According to r2SCAN+U (on a learned potential's structures, which DFT didn't relax again where its forces were small, with any size correction from that potential's own relaxations), Ag2NiGeO4 (space group P2/m, No. 10) (ion: O, by: vacancy, directions: 3) (remark: here with no correction for the supercell's size) has a 3D O vacancy migration barrier of 3.61 eV.
According to r2SCAN (on a learned potential's structures, which DFT didn't relax again where its forces were small, with any size correction from that potential's own relaxations), Sr3V5O12 (space group Ia-3d, No. 230) has a 3D O vacancy migration barrier of 1.14 eV.